Simulation summary

| Formula | Symmetry | Case | Method | Remark | Result | experiment |
|---|---|---|---|---|---|---|
| alpha-tin monosulfide(010) surface | - | 10.1-Å-thick slab | LDA | doubtful | EA 4.41 eV | SnS (Pnma): electron affinity 3.65 eV (single crystal, 300 K, XPS and IPES) |
| Cu2STe | P4mm | sheet, 3 layers | PBE+D3(BJ) | - | nearest-neighbor distance averaged over all atoms 2.373 Å; z_max − z_min of the atomic positions 14.20 Å; average interlayer spacing 5.467 Å | - |
| trigonal Pt2SSe2Te | P3m1, No. 156 | Cl_Te defect, dopant: Cl, 11.1% | r2SCAN+D3(BJ) | - | a-axis lattice constant 3.763 Å; lattice parameter c 10.20 Å; average bond length at the dopant site (3 nearest neighbors) 2.552 Å; relative variation of the volume per atom -0.001 % | - |
| WO3 | P4/mmm | neutral O interstitial, under +2% of biaxial strain in the (001) plane, 32-atom cell | WC | doubtful: the moment doesn't fit the electron count, so bands are partly filled on this k-mesh | net spin magnetic moment per cell 2.264 μ_B; highest spin moment of any atom 1.901 μ_B | - |
| Ni2Cu5 | C2/m | (100) surface, 4.1 Å film | PET-OMat-S (machine-learned potential) | - | E_surf 1.87 J m⁻² | - |
| monoclinic MoP2 (molybdenum diphosphide) | C2/m, No. 12 | (100) surface plane, 3.7-Å-thick slab | LDA | - | electronic density of states near the Fermi level (within about 0.2 eV) 0.578 states/eV per atom | - |
| WMoSi4 | I41/amd | (001) surface, 11.7 Å film | PBE | - | electronic density of states near the Fermi level (within about 0.2 eV) 0.384 states/eV per atom | - |
| tetragonal Li4NF | I41/a, No. 88 | - | HSE06 | - | computed largest gap near EF 3.450 eV; computed HOMO-LUMO energy gap ΔEHL 3.450 eV | - |
| orthorhombic Sb2Se3 (antimony selenide) | Pnma, No. 62 | - | LDA | - | computed lowest direct band-gap energy E_dir 0.747 eV | smallest direct gap 1.17 eV (orthorhombic, 298 K) |
| theta-tantalum nitride | - | - | SevenNet-0 (machine-learned potential) | - | enthalpy of formation -1.03 eV/atom | TaN (phase not stated): formation enthalpy -252 kJ/mol, or -1.31 eV/atom (298 K) |
| orthorhombic W2MoSi6 | C222, No. 21 | - | SevenNet-l3i5 (machine-learned potential) | without LO-TO splitting | maximum zone-center phonon frequency (no LO-TO splitting) 350 cm^-1 | - |
| MoP4 | C2/c | - | PBE | - | electronic density of states near the Fermi level (within about 0.2 eV) 0.079 states/eV per atom | - |